Computed values

Task: estimate the WC result for La<sub>2</sub>PtPdAsP (space group Cm) (remark: doubtful: it includes the strain energy of another functional's geometry).
Answer: mixing energy relative to La<sub>2</sub>PtPdP<sub>2</sub> and La<sub>2</sub>PtPdAs<sub>2</sub> in the P-6m2 structure -1.414 meV/atom